Calculated properties

When holes in GaO4Sb (Cmmm) is calculated with r²SCAN with spin–orbit coupling, the highest power factor over relaxation time (300 K) is 4.9 ×10¹⁰ W/(m K² s), the highest power factor over relaxation time (600 K) is 14 ×10¹⁰ W/(m K² s) and the highest power factor over relaxation time (900 K) is 25 ×10¹⁰ W/(m K² s). When mobile electrons in AlO4V (P63mc) is calculated with r²SCAN with spin–orbit coupling, the highest power factor over relaxation time (300 K) is 14 ×10¹⁰ W/(m K² s), the highest power factor over relaxation time (600 K) is 19 ×10¹⁰ W/(m K² s) and the highest power factor over relaxation time (900 K) is 19 ×10¹⁰ W/(m K² s). When mobile electrons in O5SiSr3 (P4/ncc) is calculated with r²SCAN with spin–orbit coupling, the highest power factor over relaxation time (with a coefficient of at least 100 microvolt per K, 300 K) is 2.7 ×10¹⁰ W/(m K² s), the highest power factor over relaxation time (with a coefficient of at least 100 microvolt per K, 600 K) is 7.9 ×10¹⁰ W/(m K² s) and the highest power factor over relaxation time (with a coefficient of at least 100 microvolt per K, 900 K) is 26 ×10¹⁰ W/(m K² s). We ran HSE06 with spin–orbit coupling on holes in AsBePSi (I212121) and found that its highest power factor over relaxation time (with a coefficient of at least 100 microvolt per K, 300 K) is 10 ×10¹⁰ W/(m K² s). When mobile electrons in ordered GaAs0.25P0.75 (P-43m) is calculated with r²SCAN with spin–orbit coupling, the highest power factor over relaxation time (with a coefficient of at least 100 microvolt per K, 300 K) is 2.3 ×10¹⁰ W/(m K² s). When electrons in LiAlMo2O8 (P-1) is calculated with r²SCAN with spin–orbit coupling (remark: The electrons are so heavy that they may hop rather than move in bands, which the calculation assumes), the highest power factor over relaxation time (300 K) is 5.3 ×10¹⁰ W/(m K² s), the highest power factor over relaxation time (600 K) is 6.3 ×10¹⁰ W/(m K² s) and the highest power factor over relaxation time (900 K) is 7.0 ×10¹⁰ W/(m K² s). When holes in CCaN2 (R-3m) is calculated with r²SCAN with spin–orbit coupling, the highest power factor over relaxation time (300 K) is 11 ×10¹⁰ W/(m K² s), the highest power factor over relaxation time (600 K) is 30 ×10¹⁰ W/(m K² s) and the highest power factor over relaxation time (900 K) is 52 ×10¹⁰ W/(m K² s). When holes in MgSnTe2 (R-3m) is calculated with r²SCAN with spin–orbit coupling (remark: The undoped crystal's own electrons and holes change the coefficient by 10 μV/K or more up to 10¹⁹ per cm³ at 300 K, up to 10²⁰ at 600 K and up to 10²⁰ at 900 K, and the second set's often at heavier doping and lower temperature too. Those values, of which some even have their sign reversed, hang on the overlap, and on giving electrons and holes the same relaxation time. r2SCAN can close a real gap. HSE06 gives these bands no gap), the highest power factor over relaxation time (300 K) is 1.4 ×10¹⁰ W/(m K² s), the highest power factor over relaxation time (600 K) is 9.3 ×10¹⁰ W/(m K² s) and the highest power factor over relaxation time (900 K) is 27 ×10¹⁰ W/(m K² s). We ran HSE06 with spin–orbit coupling on mobile electrons in Ag2CdSnTe4 (I-42m) and found that its highest power factor over relaxation time (with a coefficient of at least 100 microvolt per K, 300 K) is 0.93 ×10¹⁰ W/(m K² s) and its highest power factor over relaxation time (with a coefficient of at least 100 microvolt per K, 600 K) is 11 ×10¹⁰ W/(m K² s). When electrons in SrYAgSe2S (Cmcm) is calculated with HSE06 with spin–orbit coupling, the highest power factor over relaxation time (300 K) is 3.7 ×10¹⁰ W/(m K² s), the highest power factor over relaxation time (600 K) is 11 ×10¹⁰ W/(m K² s) and the highest power factor over relaxation time (900 K) is 21 ×10¹⁰ W/(m K² s). When mobile electrons in ordered In0.25Ga1.75O3 (P-1) is calculated with HSE06 with spin–orbit coupling, the highest power factor over relaxation time (300 K) is 2.1 ×10¹⁰ W/(m K² s), the highest power factor over relaxation time (600 K) is 5.9 ×10¹⁰ W/(m K² s) and the highest power factor over relaxation time (900 K) is 11 ×10¹⁰ W/(m K² s). When holes in Pr2O2Te (I4/mmm) is calculated with DFT-HSE06, the highest power factor over relaxation time (300 K) is 38 ×10¹⁰ W/(m K² s), the highest power factor over relaxation time (600 K) is 87 ×10¹⁰ W/(m K² s) and the highest power factor over relaxation time (900 K) is 130 ×10¹⁰ W/(m K² s). When electrons in Sn2OF2 (C2/m) is calculated with r²SCAN with spin–orbit coupling, the highest power factor over relaxation time (300 K) is 10 ×10¹⁰ W/(m K² s), the highest power factor over relaxation time (600 K) is 28 ×10¹⁰ W/(m K² s) and the highest power factor over relaxation time (900 K) is 45 ×10¹⁰ W/(m K² s). We ran HSE06 with spin–orbit coupling on electrons in ZnSeO3·H2O (P21/c) and found that its highest power factor over relaxation time (300 K) is 12 ×10¹⁰ W/(m K² s), its highest power factor over relaxation time (600 K) is 17 ×10¹⁰ W/(m K² s) and its highest power factor over relaxation time (900 K) is 18 ×10¹⁰ W/(m K² s). When holes in U2SiO8·2H2O (Fddd) is calculated with r²SCAN with spin–orbit coupling, the highest power factor over relaxation time (300 K) is 4.8 ×10¹⁰ W/(m K² s), the highest power factor over relaxation time (600 K) is 8.2 ×10¹⁰ W/(m K² s) and the highest power factor over relaxation time (900 K) is 8.8 ×10¹⁰ W/(m K² s). When holes in CdS4Sc2 thiospinel is calculated with HSE06 with spin–orbit coupling, the highest power factor over relaxation time (with a coefficient of at least 100 microvolt per K, 300 K) is 11 ×10¹⁰ W/(m K² s). When holes in Ba2HfO4 (I4/mmm) is calculated with r²SCAN with spin–orbit coupling, the highest power factor over relaxation time (300 K) is 22 ×10¹⁰ W/(m K² s), the highest power factor over relaxation time (600 K) is 40 ×10¹⁰ W/(m K² s) and the highest power factor over relaxation time (900 K) is 46 ×10¹⁰ W/(m K² s). When holes in BiCa2O6Sb (R3) is calculated with HSE06 with spin–orbit coupling, the highest power factor over relaxation time (300 K) is 23 ×10¹⁰ W/(m K² s), the highest power factor over relaxation time (600 K) is 36 ×10¹⁰ W/(m K² s) and the highest power factor over relaxation time (900 K) is 40 ×10¹⁰ W/(m K² s). We ran r²SCAN with spin–orbit coupling on mobile electrons in AgAlSe4Si (I-4) and found that its highest power factor over relaxation time (300 K) is 7.9 ×10¹⁰ W/(m K² s), its highest power factor over relaxation time (600 K) is 26 ×10¹⁰ W/(m K² s) and its highest power factor over relaxation time (900 K) is 44 ×10¹⁰ W/(m K² s). When holes in rocksalt AgBr is calculated with HSE06 with spin–orbit coupling, the highest power factor over relaxation time (300 K) is 55 ×10¹⁰ W/(m K² s), the highest power factor over relaxation time (600 K) is 140 ×10¹⁰ W/(m K² s) and the highest power factor over relaxation time (900 K) is 200 ×10¹⁰ W/(m K² s). We ran r²SCAN with spin–orbit coupling on holes in Sr3ScRhO6 (R-3c) and found that its highest power factor over relaxation time (300 K) is 8.7 ×10¹⁰ W/(m K² s), its highest power factor over relaxation time (600 K) is 10 ×10¹⁰ W/(m K² s) and its highest power factor over relaxation time (900 K) is 11 ×10¹⁰ W/(m K² s). We ran HSE06 with spin–orbit coupling on holes in AuAsS (Pca21) and found that its highest power factor over relaxation time (300 K) is 15 ×10¹⁰ W/(m K² s), its highest power factor over relaxation time (600 K) is 34 ×10¹⁰ W/(m K² s) and its highest power factor over relaxation time (900 K) is 49 ×10¹⁰ W/(m K² s). We ran HSE06 with spin–orbit coupling on mobile electrons in BaCl4Zn (Pbcn) and found that its highest power factor over relaxation time (with a coefficient of at least 100 microvolt per K, 300 K) is 2.7 ×10¹⁰ W/(m K² s) and its highest power factor over relaxation time (with a coefficient of at least 100 microvolt per K, 600 K) is 7.7 ×10¹⁰ W/(m K² s). We ran r²SCAN with spin–orbit coupling on holes in BaBi2O6 (P-31m) and found that its highest power factor over relaxation time (300 K) is 28 ×10¹⁰ W/(m K² s), its highest power factor over relaxation time (600 K) is 31 ×10¹⁰ W/(m K² s) and its highest power factor over relaxation time (900 K) is 30 ×10¹⁰ W/(m K² s).